Simulation summary

Calculations on Y4GeS3 (space group R-3m, #166) with r2SCAN yield a √⟨v_F²⟩ of 6.21 10⁵ m/s, an ω_p (E ∥ a) of 3.89 eV, a plasma frequency for light polarized along b of 3.89 eV and a c-axis plasma frequency of 2.74 eV.
With r2SCAN+DMFT at 600 K with a fixed double counting, we obtain for Zr3NbCo8 (space group R3m) (remark: with mostly assumed scattering) a paramagnetic-state electron thermal conductivity at 600 K from dynamical mean-field theory of 22.6 W/m-K.
Calculations on Ga2Si (space group I41/amd, #141) with r2SCAN, with independent particles yield a k (film, λ = 193 nm) of 2.38 and a film n at 193 nm of 0.12.
Calculations on GaInCu2Te4 (space group I-4, #82) with r2SCAN yield a ρ of 5.92 g/cm3, an energy relative to competing phases of 4 meV atom⁻¹ and a cohesive energy E_c of 3.11 eV/atom.
Calculations on Ag2CaSi2 (space group I4/mmm, #139) with r2SCAN with the coupling to phonons yield an electronic heat capacity coefficient calculated with r2SCAN, after any correction for spin-orbit interaction of 3.85 mJ/(mol K²).
With r2SCAN, we obtain for Cr2La3N6 (space group I4/mmm, #139) a maximum local magnetic moment of 1.22 μB, a J_s of 0.00 T, a Fermi-level spin polarization magnitude of 0.00 % and an E(lowest non-FM order) − E(FM) of -7 meV per magnetic atom.
With r2SCAN+rVV10, we obtain for the (100) surface of Cu9In11Se20 (space group I-4) a specific surface energy of 0.6 J m⁻².
Calculations on Fe6TcSi (space group Cmmm, #65) with r2SCAN yield a maximum local magnetic moment of 2.86 μB, a J_s of 1.87 T, a Fermi-level spin polarization magnitude of 0.00 % and an E(lowest non-FM order) − E(FM) of 31 meV per magnetic atom.
With r2SCAN, we obtain for Ag10Si4O13 (space group P-1, #2) a shear elastic modulus of 16 GPa and a Young's modulus of 44 GPa.
With r2SCAN, we obtain for Sn2Ti6P (space group P-62m, #189) a ρ of 5.86 g/cm3, an energy relative to competing phases of -26 meV atom⁻¹, a cohesive energy E_c of 4.87 eV/atom and a N(E_F) of 0.66 per eV per atom.
Calculations on TaSnS2 (space group P63/mmc, #194) with r2SCAN yield a B_0 of 80 GPa.
Calculations on Bi2GaIn (space group I-42d, #122) with r2SCAN+rVV10 yield a shear elastic modulus of 20 GPa and a Young's modulus of 51 GPa.
With r2SCAN, we obtain for Ra3Cr2S6 (space group R-3c) a net magnetic moment μ of 0.0 μB/atom.
Calculations on germanium disulphide (GeS2) (space group I-42d, #122) (temperature: 300) with Boltzmann equation in PET-OMAD, on a structure that the potential relaxed and DFT didn't yield a direction-averaged lattice thermal conductivity at 300 K from the phonon BTE with a machine-learning interatomic potential of 4.10 W/m-K, a lattice thermal conductivity along the most conductive direction at 300 K from the Boltzmann transport equation with a machine-learned potential of 5.07 W/m-K, a phonon thermal conductivity κ_ph in the direction where it is lowest, from the Boltzmann equation with an ML potential at 300 K of 3.62 W/m-K, a κ_L anisotropy (max/min) at 300 K from the phonon BTE with an ML potential of 1.40, a MLIP-BTE average κ_lat at 300 K with no isotope scattering of 4.20 W/m-K and a MLIP-predicted mean relative line width of the phonon modes at 300 K from the Peierls-Boltzmann equation of 0.95 %.
Calculations on dinickel orthosilicate spinel with Boltzmann equation in the hybrid HSE06 yield a κ_C/(κ_P + κ_C) at 300 K (phonon BTE, HSE06) of 2.00 % and an average phonon linewidth as a percentage of frequency at 300 K from a BTE calculation at the HSE06 level of 1.00 %.
Calculations on Ti3CN2 (space group C2/m, #12) (double counting: following, bands: r2scan, kelvin: 600, wavelength: 5000) with r2SCAN+DMFT at 600 K with no U on the anions, paramagnetic, from the conductivity under 0.5 eV yield a DMFT plasma energy from the partial conductivity sum rule with a cutoff of 0.5 eV of 5.99 eV.
Calculations on AgSr (space group Pnma, #62) with phonons alone in r2SCAN, at 300 K yield an electronic mean free path ℓ at T = 300 K from r²SCAN, with any spin–orbit coupling correction included of 12.1 nm and a ρ_ph(300 K) of 19.16 uOhm cm.
Calculations on InBaAs (space group Pnma, #62) with r2SCAN+rVV10 yield a ΔH_f of -1.0 eV/atom.
Calculations on chalcopyrite SnBeAs2 with evGW0 from r2SCAN yield a minimum direct band gap (evGW0) of 1.78 eV.
Calculations on Bi2Sr4O (space group I4mm, #107) with perturbation theory (r2SCAN) yield an electronic dielectric constant supplied to AMSET of 8.1.
With r2SCAN, we obtain for Sc4Te5Se (space group C2/m, #12) a ΔH_f of -1.4 eV/atom.
With r2SCAN, we obtain for the (10-10) surface of Mg3In2S6 (space group R3) a specific surface energy of 0.6 J m⁻².
Calculations on Hf2CN4 (space group P-3m1, #164) with rev-vdW-DF2 yield an average volume per atom of 12 A^3/atom.
Calculations on scandium sesquioxide (Sc2O3) (space group R-3c, #167) with r2SCAN with independent particles and HSE06's gap, at 589 nm yield a Δn at 589 nm (for hν < direct E_g) of 0.068 and a refractive index at 589 nm (for photon energies below the direct gap) of 2.03.